Computed values

crystal; case; theory; remark; separation between the Nb under attack and the departing O [Å]; distance of the molecule's oxygen atom from the attacked niobium atom [Å]; d(O_molecule–H_transferred) [Å]; internuclear distance r from the migrating H to the leaving-group O [Å]
non-crystalline Nb2O5; reaction Nb-O + CH3OH → Nb-OCH3 + H-O of one molecule with one Nb-O bond, reacted state of a reactive Nb–O bond of 1.8 Å, one chosen for a low product, attacked Nb bound to 5 O, leaving O bound to 2 Nb, angle 142° to the bond; r2SCAN+rVV10; "a learned potential made the glass; other bonds change too; the attacked bond doesn't fully break"; 2.12; 2.11; 3.14; 0.97